First-principles data

Formula & Symmetry & Theory & Remark & Result \\
\hline
Sn4S3Se & Pmmm & r²SCAN & - & cell volume per atom 25.1 Å^3/atom \\
NaRbZnS2 & P3m1 & r²SCAN & - & heat of formation -1.03 eV/atom \\
Ti6HfSiC4 & P-6m2 & r²SCAN & - & density of states N(E) averaged over approximately E_F ± 0.4 eV 0.432 states/eV per atom \\
TiNb3C4 (titanium niobium carbide) & Pm-3m & LDA & without LO-TO splitting & highest Γ-point phonon frequency 626 cm⁻¹ \\